formula	case	method	remark	ideal coercive field from the steepest point of the switching energy profile, forward [MV/cm]	backward intrinsic coercive field (maximum-slope estimate from the switching path) [MV/cm]
zinc-doped ZrO₂ in the polar Pca2_1 phase, Zn on 3.12% of cation sites with compensating V_O on 1.56% of O sites	(001) film, -2% biaxial strain, Zr₃₁ZnO₆₃ SQS cell, homogeneous polarization switching via the tetragonal phase	DFT-LDA	the same calculation in r2SCAN+rVV10 missed its lab check; real films switch at far lower fields	9.1	9.5
polar o-HfO₂ co-doped on the cation sublattice with Sr (3.12%) and Ta (6.25%)	fully relaxed, one Hf₂₉Ta₂SrO₆₄ SQS, uniform switching through the tetragonal P4_2/nmc structure	r2SCAN+rVV10	this method missed its lab check; real films switch at far lower fields	16.0	16.0
polar orthorhombic (Pca21) Hf₀.₅Zr₀.₅O₂ with Sn on 6.25% of the cation sites	uniform cation-plane-crossing switching path through Pbcm (oxygen crosses), (001) film, ε_biax = 0%, one quasirandom Hf₁₅Zr₁₅Sn₂O₆₄ cell	DFT (PBEsol)	the same calculation in r2SCAN+rVV10 missed its lab check; real films switch at far lower fields	15.6	15.8